FePd$_{3}$Au(0 0 1) surface in C2/c, no. 15, film thickness 6.7 Å | DFT-HSE06 | calculated band gap: 0.00 eV
CePdP in P6$_{3}$/mmc, no. 194 | DFT-PBEsol | calculated band gap: 0.00 eV
NbVB in I4/mmm, (001) surface, 6.5 Å film | DFT-r2SCAN | calculated band gap: 0.00 eV
HfTiNi$_{2}$, (11$\bar{2}$0) slab, thickness t ≈ 8 Å (ordered-cell indices), Pd substitution at the outermost Ni sites | DFT-HSE06 | calculated band gap: 0.00 eV